Calculated properties

[r2SCAN+D3(BJ)] ordered SnS₁.₅Te₀.₅ (C2/m), 2D sheet, layer number N = 1: ionization energy = 6.20 eV
[r2SCAN] V₂MoO₆(001) (P4₂/mnm), film thickness 4.1 Å: WF = 4.23 eV
[r2SCAN] MnFe₂Pt(100) (I4/mmm), film thickness 7.2 Å (remark: not the ground state): electronic DOS in a window of about ±0.2 eV centered on the Fermi energy = 0.734 states/eV per atom, DOS spin polarization near EF = -53.82 %, maximum local spin moment = 4.113 μ_B
[MACE-MPA-0 (machine-learned potential)] cadmium metagermanate (CdGeO₃) (C2/c): formation energy = -1.61 eV per atom